{"compound": "O adatom on the Ru(0001) surface with an initial O areal density of 5.0 nm⁻²", "system": "1.59 nm² surface supercell", "method": "RPBE//rev-vdW-DF2", "remark": "the same calculation in rev-vdW-DF2 missed its lab check on clean surfaces", "E_f (vs. H2O(g), H2(g)) [eV]": 0.40}
{"compound": "interstitial H in amorphous In-Ga oxide (In:Ga = 3:1)", "system": "mean over sites, Fermi level at the conduction band minimum, against ½H2", "method": "r²SCAN", "remark": "a learned potential made the glass; not checked against measurements; some of its traps are shallow in r2SCAN, and may ionise in a larger cell", "E_form, charge state -1 [eV]": 1.20, "ΔEf for q = -1, considering only hydridic H for q = -1 [eV]": 1.70}
{"compound": "MoO2(NH3)Br2(ads) on β-Mo2N(001) (Mo/N-term.)", "method": "optB88-vdW//rev-vdW-DF2", "remark": "the same calculation in rev-vdW-DF2 missed its lab check", "E_form (ref. Mo(s), HBr(g), NH3(g), H2O(g), H2(g)) [eV]": -7.63}
{"compound": "Hf/N-terminated HfN(100) with adsorbed Hf(NH)Cl4", "method": "r2SCAN+rVV10//rev-vdW-DF2", "remark": "the same calculation in rev-vdW-DF2 missed its lab check; the program warned about an electronic state", "reaction energy to form it from solid hafnium and gaseous HCl, NH3 and H2 [eV]": -12.24}
{"compound": "Mo(CH3C(O)CHC(CH2)O) surface species on the (321) facet of Mo", "method": "r2SCAN+rVV10//rev-vdW-DF2", "remark": "the same calculation in rev-vdW-DF2 missed its lab check", "reaction energy to form it from solid molybdenum and gaseous CH4, H2O and H2 [eV]": 2.86}
{"compound": "single O2 molecule in an interstitial position in amorphous 1:2 In-Zn oxide", "system": "at a site beside a void where it rests at charge 0 as a triplet O2 molecule, with O bonded to In at 2.38 Å, and O bonded to In at 2.57 Å, Fermi level at the conduction band minimum, against O2 gas", "method": "HISS", "remark": "a learned potential made the glass; not checked against measurements, and a related check on crystals missed; without dispersion; one site in one model", "E_form, charge state 0 [eV]": 1.33, "E_form, charge state -1 [eV]": -0.15, "E_form, charge state -2 [eV]": -0.66}
{"compound": "Sc(CH3C(O)CHC(CH2)O)(acac)2 adsorbed on Sc/Si-terminated ScSi(010) (axes c < a < b)", "system": "acac: acetylacetonate", "method": "r2SCAN+rVV10//rev-vdW-DF2", "remark": "the same calculation in rev-vdW-DF2 missed its lab check; the program warned about an electronic state", "reaction energy to form it from solid scandium and gaseous CH4, H2O and H2 [eV]": 6.24}
{"compound": "adsorbed NbCl2 on Si-terminated NbSi2(10-12)", "method": "optB88-vdW//rev-vdW-DF2", "remark": "the same calculation in rev-vdW-DF2 missed its lab check; the surface itself rearranges", "formation energy with Nb(s), HCl(g) and H2(g) as reference states [eV]": -3.33}
{"compound": "Al/Co-terminated CoAl(110) with adsorbed Co(PF3)3", "method": "RPBE//rev-vdW-DF2", "remark": "the same calculation in rev-vdW-DF2 missed its lab check; some starts fell apart, so it may be short-lived", "reaction energy to form it from solid cobalt and gaseous HF, PH3 and H2 [eV]": -4.43}
{"compound": "F_i in a-In-Zn-O (In:Zn = 1:3)", "system": "fluoride site at q = -1, F–Zn bond lengths 2.03 and 2.07 Å, Fermi level at the CBM, referenced to ½F2", "method": "HSE06", "remark": "a learned potential made the glass; not checked against measurements; one site in one model", "E_form, charge state -1 [eV]": -2.70}
{"compound": "one added water molecule (whole or as two hydroxyls) in amorphous Ga-Zn oxide (Ga:Zn = 2:1)", "system": "at a site beside a void where it rests at charge 0 as two hydroxyls, with O bonded to Ga at 1.88 Å, Ga at 1.95 Å, and O bonded to Ga at 1.83 Å, Fermi level at the conduction band minimum, against water vapour", "method": "HISS", "remark": "a learned potential made the glass; not checked against measurements, and a related check on crystals missed; without dispersion; one site in one model; includes a lasting rearrangement of the glass", "E_form, charge state 0 [eV]": -0.84}
{"compound": "substitutional nitrogen impurity (N_O) in amorphous Ga2O3", "system": "replacing O that was bonded to Ga at 1.86, 1.94, 2.05 and 2.08 Å, Fermi energy at the conduction band edge, with respect to ½N2 and ½O2", "method": "r²SCAN", "remark": "a learned potential made the glass; not checked against measurements, and a related check on crystals missed; one site in one model", "E_form, charge state +1 [eV]": 5.64, "E_form, charge state -1 [eV]": 3.36}